DFT results

crystal	symmetry	theory	V/N [A^3/atom]
Pt2 Sc3	R-3	DFT-r2SCAN	20
Ca4Au3In	Pmm2	DFT-r2SCAN	26